{"formula": "La3YSc4O12", "sg": "Pm", "xc": "DFT (r2SCAN)", "remark": "without LO-TO splitting", "highest phonon wavenumber at q = 0 (without LO–TO splitting) [cm-1]": 668}
{"formula": "orthorhombic CdSeO3", "sg": "Pnma, no. 62", "xc": "DFT (r2SCAN)", "remark": "without LO-TO splitting", "highest phonon wavenumber at q = 0 (without LO–TO splitting) [cm-1]": 790}
{"formula": "tetragonal CoMg14CaO16", "sg": "P4/mmm, no. 123", "xc": "r2SCAN+U", "remark": "without LO-TO splitting", "highest phonon wavenumber at q = 0 (without LO–TO splitting) [cm-1]": 660}
{"formula": "Dy2Ru2O7", "sg": "Fd-3m", "xc": "PBEsol+U", "remark": "without LO-TO splitting", "highest phonon wavenumber at q = 0 (without LO–TO splitting) [cm-1]": 715}